DFT results

Crystal	Symmetry	System	Method	Remark	Result
O in-diffusion saddle point for the Si termination of CoSi$_{2}$(111)	-	2.0 × 10¹⁴ O atoms/cm², between the preferred subsurface site in the top 2.58 Å and the preferred site 2.58–5.16 Å deep	rev-vdW-DF2	-	lower transverse-mode frequency of oxygen in the rigid-lattice approximation 391 cm⁻¹; wavenumber ν̃ of the higher of two localised O modes across the path in a static lattice 687 cm⁻¹
bare Au(111) surface	-	ordered monolayer of the carboxylic acid C9H18O2 (R-COOH → RCOO* + ½ H2, R = octyl), Γ = 4.58 molecules nm⁻², 1/cell	rev-vdW-DF2	this kind of calculation missed its lab check; such tilts were far too large; without the herringbone reconstruction	inclination of the molecular tails to the surface normal 37 °
bare anatase TiO2(101)	-	surface O atom (bonded to 3 Ti; 1.4 Å below the surface's top heavy atom; one of 6 alike)	HSE06 ΔSCF on r²SCAN+rVV10 geometries	-	oxygen 1s ionisation energy referred to the vacuum level and calibrated against one measured line 535.72 eV; O 1s BE shift from the substrate signal 0.07 eV
monoclinic (P21/c) Hf0.5Zr0.5O2 with Al on 9.38% of the cation sites and P on 9.38% of the cation sites	-	stress-free, one quasi-random Hf13Zr13Al3P3O64 cell	r²SCAN+rVV10	not checked against measurements	shortest axis of the pseudocubic unit cell 5.042 Å; intermediate axis length of the pseudocubic unit cell 5.146 Å; longest pseudocubic axis 5.337 Å
sinoite (Si$_{2}$N$_{2}$O)	-	O-on-N antisite, charge 0, spin 1/2, about C1 symmetry, nucleus: N with 3 Si at 1.73 to 1.74 Å, 2.67 Å from the atom with the most spin	hybrid DFT (HSE06)	this charge is never the stable one	PAW-sphere p spin population of the atom 0.029 electrons
W	Im-3m	in shear on (112) along [-1-11], other stresses relaxed	DFT (r2SCAN)	-	lowest phonon frequency at 17.5% shear strain (small-supercell wavevectors, translational modes excluded, negative if imaginary) 2.56 THz
N-covered Mo(110) at a coverage of 7.2 N atoms/nm², starting from the clean surface	-	reaction 1/2 N2(g) → N(surface), 0.84 nm² supercell	rev-vdW-DF2//r²SCAN+rVV10	r2SCAN+rVV10 missed its lab check	integral reaction energy at this coverage, averaged from zero coverage -1.77 eV; average ΔE of reaction over the coverage range from 4.8 per nm² to the present coverage -1.56 eV
wurtzite ZnO	P63mc	interstitial N, charge +1, Cs symmetry, local vibrational mode: the highest of 2, mainly a stretch of O-N	RPBE at r²SCAN's lattice	its lab check passed, but had no case like this	harmonic vibrational wavenumber 1381 cm⁻¹
β-Si$_{3}$N$_{4}$	P6$_{3}$/m, #176	Zr-for-Si substitution, electrically neutral, 1x10^20 defects/cc	HSE06 (partly with r²SCAN force constants) + T-matrix and Boltzmann transport	the same calculation in r2SCAN missed its lab check; this method makes the pure crystal's conductivity far too high	average inverse relaxation time for phonon-defect scattering at 2 THz (force-constant change ΔK only) 1.4 ns⁻¹; average inverse relaxation time for phonon-defect scattering at 3 THz (force-constant change ΔK only) 18 ns⁻¹; average inverse relaxation time for phonon-defect scattering at 4 THz (force-constant change ΔK only) 38 ns⁻¹; average inverse relaxation time for phonon-defect scattering at 6 THz (force-constant change ΔK only) 180 ns⁻¹; average inverse relaxation time for phonon-defect scattering at 8 THz (force-constant change ΔK only) 150 ns⁻¹; average inverse relaxation time for phonon-defect scattering at 12 THz (force-constant change ΔK only) 100 ns⁻¹
the aqueous equilibrium [MoO2(C2O4)(OH)(H2O)]⁻ ⇌ [MoO3(C2O4)]²⁻ + H2O + H⁺	-	ligand, in any protonation state: oxalate	ωB97M-V/SMD//B3LYP-D4 with no outer waters and a literature proton hydration energy	this method missed its lab check; the method's mean absolute error on like measurements is 4.1 log units	acidity constant pK_a at 25 °C 3.1; standard Gibbs energy of reaction (Δ$_{r}$G°) at 25 °C 17.9 kJ/mol
GaF$_{3}$(s)	R-3c	etch reaction GaF3(s) + 2 Hacac(g) → GaF(acac)2(g) + 2 HF(g)	ωB97M-V//r²SCAN+rVV10	only r2SCAN+rVV10 has a lab check's verdict	total reaction energy per atom removed 1.57 eV
dissociation of an isolated CF$_{3}$CHF molecule into C$_{2}$HF$_{3}$ and F⁻ upon capture of a free electron	-	parent molecule: 1,2,2,2-tetrafluoroethyl radical	r²SCAN-D4//ωB97X-D3(BJ)	not checked against measurements	thermodynamic energy threshold E$_{thr}$ at 0 K -0.18 eV
GaN (wurtzite), Mg content 16.7% and Ta content 8.33% of cation sites	-	zero stress, one Ga$_{36}$Mg$_{8}$Ta$_{4}$N$_{48}$ special quasirandom structure (SQS)	DFT (PBEsol)	the same calculation in r2SCAN+rVV10 missed its lab check	ε$_{∞}$,⊥ 5.99; optical dielectric constant along the c-axis 6.19
a-InGaZnO$_{4}$	-	Zn atom (bonded to 4 O; 3.21 Å from the defect) at an O vacancy holding one H (charge -1; as H on metal; the missing O was bonded to 3 In and 1 Zn; nearest metals Zn at 1.5 Å, Zn at 1.7 Å, Zn at 1.8 Å, Zn at 2.4 Å and Zn at 3.2 Å)	DFT (r2SCAN)	such values missed their lab check; a learned potential made the glass; metals trap two of the electrons, and in HSE06 such forms are almost never as stable as charge +1; includes a lasting rearrangement of the glass	⁶⁷Zn quadrupole coupling C_Q (eQV_zz/h) 21.0 MHz; asymmetry parameter of the nuclear quadrupole interaction 0.37
NiSi	Pnma	Fe on Si's site	RPBE	-	on-site magnetic moment of the Fe point defect, component along the net moment of the supercell 2.97 μB
fcc Ir(111) / 1 atomic plane of hcp Ti(0001) / fcc Ir(111) junction	-	bottom-to-top order, 16:13:16 commensurate interface supercell (surface cells per layer), max. strain 1.8%, layer-to-layer twist of close-packed rows 14°, then 14°, top electrode twinned with respect to the bottom one	DFT (r2SCAN)	an idealized interface; a layer is distorted or partly rebuilt	net Bader charge per unit area of the lower Ir -9.0 e/nm²; electrons lost per unit area by the Ti (Bader analysis, negative if gained) 17.9 e/nm²; upper iridium net Bader charge per unit area -9.0 e/nm²
α-cristobalite SiO2(101) with 4.9 single silanols per nm²	-	Cl atom (bonded to B) of intact adsorbed BCl3, coverage 0.61 per nm²	HSE06 ΔSCF on r²SCAN+rVV10 geometries	its lab check passed, but had no case like this	Cl 2p3/2 XPS binding energy referred to the vacuum level of the surface before adsorption and calibrated to a single measured peak 204.79 eV
pyrrole adsorbed on bare RuO2(110)	-	molecular adsorbate, areal density 0.85 nm⁻²	r²SCAN+rVV10	this method missed its lab check; the slab's magnetism is unchecked; the slab's magnetism is probably much exaggerated	adsorption energy (negative if bound) -2.02 eV
monoclinic HfO$_{2}$	P2$_{1}$/c, #14	interstitial Ir, ground-state structure at each charge state q	hybrid DFT (HSE06)	not checked against measurements	(+1/-1) charge transition level above the VBM at -1.5% hydrostatic volume change 4.279 eV; (+1/-1) charge transition level above the VBM at +1.5% hydrostatic volume change 4.298 eV; Fermi level above E$_{V}$ at which the stable charge state changes between +1 and -1, with -2% biaxial strain in the (001) plane 4.292 eV; Fermi level above E$_{V}$ at which the stable charge state changes between +1 and -1, with +2% biaxial strain in the (001) plane 4.300 eV; CTL (+1/-1) referenced to the valence band edge at -1% strain, uniaxial loading along [100] 4.240 eV; CTL (+1/-1) referenced to the valence band edge at +1% strain, uniaxial loading along [100] 4.327 eV
amorphous 5:1:6 indium-gallium-zinc oxide	-	In atom (bonded to 5 O and 1 H; to 5 O without the defect; 2.18 Å from the defect) at interstitial H (charge -1; as H on metal; nearest metals In at 1.9 Å, In at 2.0 Å, In at 2.2 Å, Zn at 2.9 Å and In at 3.5 Å)	DFT (r2SCAN)	not checked against measurements; a learned potential made the glass; usually not the lowest form at this charge; includes a lasting rearrangement of the glass; without the cell's charged background, about 0.2 eV higher per unit of positive charge; with the core hole its sign may differ	In 1s binding energy shift without final-state effects, relative to the In average in the defect-free film 0.34 eV; initial-state ΔBE(In 1s) vs. the same atom without the defect 0.44 eV
isolated neutral He–Zn atom pair	-	for the lowest state found, signed by the polarity of the zinc end	scalar-relativistic r²SCAN	-	dipole moment at a separation of 0.05 Å -0.17 D; dipole moment at a separation of 0.07 Å -0.22 D; dipole moment at a separation of 0.1 Å -0.21 D; dipole moment at a separation of 0.125 Å -0.17 D; dipole moment at a separation of 0.15 Å -0.14 D; dipole moment at a separation of 0.2 Å -0.13 D
gas-phase dissociation InMe2(NCO) → InMe(NCO) + CH3	-	-	r²SCAN-D4//ωB97X-D3(BJ)	not checked against measurements	bond dissociation energy D_0 2.38 eV
gaseous CuH2⁻	-	singlet, anion of: copper dihydride	ωB97X-D3(BJ)	-	vibrational zero-point energy 0.268 eV
a-Ga$_{2}$O$_{3}$	-	Ga atom (bonded to 4 O; to 5 O without the defect; 2.36 Å from the defect) at an O vacancy (charge +2; the missing O was bonded to 4 Ga; nearest metals Ga at 2.1 Å, Ga at 2.2 Å, Ga at 2.3 Å, Ga at 2.4 Å and Ga at 3.3 Å)	DFT (r2SCAN)	such values missed their lab check; a learned potential made the glass	⁷¹Ga quadrupole coupling constant (C_Q) 18.0 MHz; asymmetry parameter of the nuclear quadrupole interaction 0.68
gaseous Si(NMe2)3⁻	-	singlet, anion of: tris(dimethylamido)silicon	ωB97X-D3(BJ)	-	shortest centre–ligand Si–N bond distance 1.817 Å; longest centre–ligand distance r$_{max}$(Si–N) 1.841 Å; narrowest N–Si–N angle 95 °; max. bond angle N-Si-N 107 °
V$_{3}$PN	Cmcm, #63	monocrystalline with (010) top facet, current flow in the plane of that facet and normal to [100], zero surface specularity	r²SCAN + a Boltzmann size-effect model	not checked against measurements; its bulk resistivity comes from a calculation that missed its lab check; the mean free path is too short for Boltzmann transport to be reliable	resistivity at 295 K for a film thickness of 5 nm 58.3 μΩ·cm; resistivity at 295 K for a film thickness of 10 nm 54.8 μΩ·cm; resistivity at 295 K for a film thickness of 20 nm 53.2 μΩ·cm
AlIr	Pm-3m, #221	freestanding 1.12-nm-thick (111)-oriented thin film, 13 atomic planes, both outermost planes Al, [10-1] transport at 300 K	RPBE on rescaled r²SCAN geometries	not checked against measurements	ballistic electrical conductance per unit width with a rigid -0.2 eV shift of the Fermi level 9.52 G₀/nm; ballistic electrical conductance per unit width with a rigid -0.1 eV shift of the Fermi level 8.89 G₀/nm; ballistic electrical conductance per unit width with a rigid +0.1 eV shift of the Fermi level 7.20 G₀/nm; ballistic electrical conductance per unit width with a rigid +0.2 eV shift of the Fermi level 6.67 G₀/nm
aqueous cleavage of the Si-O bond of Si(OH)2-O in the ring Si(OH)2O(SiH2O) (a cluster model of strained SiO2) by water (helped by H3PO4)	-	extra explicit waters: 3, etchant: 1 M, mechanism: associative	B3LYP-D4/C-PCM	this method missed its lab check	ΔG(lower → upper point) at T = 25 °C using the barrier-determining pair from ωB97M-V 25.9 kJ/mol
dipolar dissociation (DD) channel e⁻ + PtBr$_{3}$ → Br⁻ + [PtBr$_{2}$]⁺ + e⁻ (gas phase)	-	-	B2GP-PLYP-D3(BJ)//ωB97X-D3(BJ)	not checked against measurements; a ground state's spin is unsure	thermodynamic energy threshold E$_{thr}$ at 0 K 8.37 eV
gas-phase ion-pair formation e⁻ + ZnEt(NH2) → ZnEt⁺ + NH2⁻ + e⁻	-	-	B2GP-PLYP-D3(BJ)//ωB97X-D3(BJ)	not checked against measurements	thermodynamic energy threshold E$_{thr}$ at 0 K 9.82 eV
CN adsorbed on the hydroxylated (0001) surface of α-Al$_{2}$O$_{3}$, with 15.3 bridging OH groups per nm²	-	molecular adsorbate, areal density 0.73 nm⁻²	r²SCAN+rVV10	-	net QTAIM charge of the adsorbate -0.34 e; adsorption-induced vacuum level shift 0.83 eV; unsigned net spin moment of the adsorbate by Hirshfeld population analysis 0.60 μB
antipolar Pbca phase of ZrO$_{2}$ with uncompensated oxygen vacancies at 6.25% of the oxygen sites	-	σ = 0, Zr$_{32}$O$_{60}$ supercell	DFT (r2SCAN)	not checked against measurements	ΔE relative to the polar Pca2_1 phase -15.3 meV per formula unit